Calculated properties

trigonal Ba<sub>2</sub>CaTe<sub>3</sub> (barium calcium telluride) (space group P-3m1, no. 164) by HSE06 => computed smallest direct gap 2.876 eV